Calculated properties

ordered CuIn0.5Ga0.5O2 (#12), neutral vacancy on the copper sublattice, pure-element reservoirs, 32-atom supercell by SevenNet-0 (machine-learned potential) -> E_f 0.8 eV